{"formula": "2H-copper indium oxide", "sg": "P63/mmc", "xc": "SevenNet-0 (machine-learned potential)", "bulk modulus [GPa]": 127}
{"formula": "cubic InC", "sg": "Fm-3m", "case": "with the lattice vectors of InN", "xc": "DFT-r2SCAN", "bulk modulus [GPa]": 206}
{"formula": "cubic HfSr2SiO6", "sg": "Fm-3m", "xc": "DFT-PBEsol", "bulk modulus [GPa]": 197}
{"formula": "rhombohedral B6N5P", "sg": "R32", "xc": "GFN1-xTB (tight binding)", "bulk modulus [GPa]": 124}